Calculated properties

With DFT-r2SCAN, we obtain for triclinic TlV2Cl8 (space group No. 2) (element: Tl) a r²SCAN minimum phonon wavenumber (q = 0 optical modes and cell-doubling modes) of -17 cm^-1. Calculations on the trigonal SrZn2Sb2(0001) surface (space group No. 164) with DFT-r2SCAN yield an ionisation energy of 4.7 eV.